First-principles data

- ZrIr5P (P4/mmm), neutral Ir-on-Zr antisite, 28-atom cell, from the pure elements: r2SCAN+SOC (remark: doubtful: it includes the strain energy of another functional's geometry) E_f 4.2 eV
- orthorhombic W3RhB3 (tungsten rhodium boride) (Cmcm, No. 63), B(i)^{×}, 42-atom supercell, referenced to the pure elements: r2SCAN-L (remark: doubtful: it includes the strain energy of another functional's geometry) E_f 3.5 eV
- monoclinic Ge4Se3Te (Pm, No. 6), V(Se)^{×} (site 1 of 3), 32-atom supercell, referenced to the pure elements: vdW-DF (remark: doubtful: it includes the strain energy of another functional's geometry) E_f 1.8 eV
- trigonal Zr-Ir-Rh-Zn compound Zr3IrRh2Zn3 (P31m, No. 157), N(i)^{×}, 27-atom supercell, referenced to the pure elements: r2SCAN+SOC (remark: doubtful: it includes the strain energy of another functional's geometry) E_f -1.3 eV
- SnSSe (R3m), neutral Se vacancy (site 1 of 2), 24-atom cell, from the pure elements: SOGGA (remark: doubtful: it includes the strain energy of another functional's geometry) E_f 1.2 eV
- cubic Ti-Ru-Rh-In compound TiRuRhIn (F-43m, No. 216), In(Ti)^{×}, 32-atom supercell, referenced to the pure elements: HSE06 (remark: doubtful: it includes the strain energy of another functional's geometry) E_f 1.8 eV
- In2Ga2PAs3 (C2), neutral As vacancy (site 1 of 2), 32-atom cell, from the pure elements: PBEsol E_f 2.5 eV
- trigonal K3BiAs6Se12 (P-3, No. 147), V(K)^{×} (12-fold site), 44-atom supercell, referenced to the pure elements: r2SCAN E_f 3.6 eV